HSE06 run on w-aluminium nitride, (Ca_Al–Sc_Al) defect complex, charge 0, spin 1/2, about C1 symmetry, nucleus: Al with 4 N at 1.85 to 1.90 Å, 1.9 Å from the atom with the most spin finished: quadrupole coupling constant CQ(²⁷Al) = 6.28 MHz, EFG asymmetry parameter η = 0.68, Voronoi spin population of the atom = -0.005 electrons, s-orbital spin population in the atom's PAW sphere = -0.003 electrons, atomic p spin population ρp (PAW sphere) = -0.006 electrons, atomic d spin population ρd (PAW sphere) = 0.003 electrons